Computed values

Task: estimate the SevenNet-0 (machine-learned potential) result for the (11$\bar{2}$0) Al$_4$Ge$_2$NiY surface (R$\bar{3}$m, #166) (10.2 Å slab).
Answer: surface energy 0.92 J/m2

Q: What does r²SCAN+D3(BJ) give for Au substituting for Zn in Mg2SnZnO4 (Pmm2) (1 in 4)?
A: The lattice constant a is 3.958 Å, the lattice constant b is 6.944 Å, the lattice constant c is 3.635 Å, the mean distance from the doped site to its 6 nearest neighbours is 2.696 Å and the change in volume per atom is 6.670 %.

Q: What does r²SCAN+SOC give for C$_2$PSeZr$_4$ (P$\bar{6}$m2, #187)?
A: The computed band gap is 0.00 eV.

Q: What does WC give for Ga replacing Al (next to 11 Al and 1 Ni) in Al$_8$Ni (I4/mmm, #139) (substituted fraction x = 1/24)?
A: The density of states within about 0.4 eV of the Fermi level is 0.415 states/eV per atom.

Task: estimate the PBEsol result for S replacing O in 2H delafossite AgAlO$_2$ (substituted fraction x = 1/16).
Answer: substitution energy 3.88 eV

Task: estimate the r²SCAN+SOC result for Cs$_2$PdS$_2$ (Immm, #71).
Answer: formation energy -1.08 eV/atom

Q: What does MACE-MPA-0 (machine-learned potential) give for Si replacing Ge (site 2 of 2) in As$_4$CdGe$_2$Zn (I$\bar{4}$, #82) (substituted fraction x = 1/8)?
A: The substitution energy is -0.10 eV.

Q: What does SOGGA give for the (110) surface of In5Sn6 (C2/m) (10.8 Å film)?
A: The computed band gap is 0.00 eV.